DFT results

## YZrPSe(11-20) slab (space group R3m, no. 160), 7.5 Å slab
DFT-LDA results
density of states within about 0.2 eV of the Fermi level: 0.561 states/eV per atom

## Sc3IrGa5(10-10) slab (space group P-62m, no. 189), 11.4 Å slab
DFT (r2SCAN) results
density of states within about 0.2 eV of the Fermi level: 0.518 states/eV per atom

## CaYS2, (110) thin film, thickness ≈ 11 Å, indexed as {100} in the underlying cubic cell, Ba substituted for the outermost Ca
AM05 results
remark: doubtful: the pseudopotential, basis or grid may have caused an error
density of states within about 0.2 eV of the Fermi level: 0.468 states/eV per atom

## Ti2CrCN2(010) slab (space group Immm, no. 71), 8.3 Å slab
optB88-vdW results
density of states within about 0.2 eV of the Fermi level: 0.368 states/eV per atom
spin polarisation near the Fermi level: 27.25 %
largest spin moment on one atom: 2.545 μB

## RuRh3(0001) slab (space group P6_3/mmc, no. 194), 4.3 Å slab
GAM results
remark: doubtful
density of states within about 0.2 eV of the Fermi level: 2.046 states/eV per atom

## GdRu2B2 (space group Fddd, no. 70)
DFT (PBEsol) results
density of states within about 0.2 eV of the Fermi level: 0.387 states/eV per atom
spin polarisation near the Fermi level: 7.50 %
largest spin moment on one atom: 6.946 μB

## FeIr2Ni8(100) slab (space group C2/m, no. 12), 12.3 Å slab
DFT (r2SCAN) results
density of states within about 0.2 eV of the Fermi level: 0.890 states/eV per atom
spin polarisation near the Fermi level: -58.50 %
largest spin moment on one atom: 3.189 μB

## Ba3Pd2Ga2(100) slab (space group Immm, no. 71), 8.7 Å slab
DFT (r2SCAN) results
density of states within about 0.2 eV of the Fermi level: 0.738 states/eV per atom

## Pd3Se (space group Cmcm, no. 63)
r2SCAN+SOC results
density of states within about 0.2 eV of the Fermi level: 0.345 states/eV per atom

## PdGaF6(010) slab (space group P-1, no. 2), 3.7 Å slab
hybrid DFT (HSE06) results
density of states within about 0.2 eV of the Fermi level: 0.635 states/eV per atom

## AgCu2(11-20) slab (space group P-3m1, no. 164), 6.7 Å slab
rev-vdW-DF2 results
remark: doubtful: the k-mesh, or the interpolation on it, may be too coarse
density of states within about 0.2 eV of the Fermi level: 0.257 states/eV per atom

## Au2In2SnBi (space group R3m, no. 160)
vdW-DF3-opt2 results
density of states within about 0.2 eV of the Fermi level: 0.367 states/eV per atom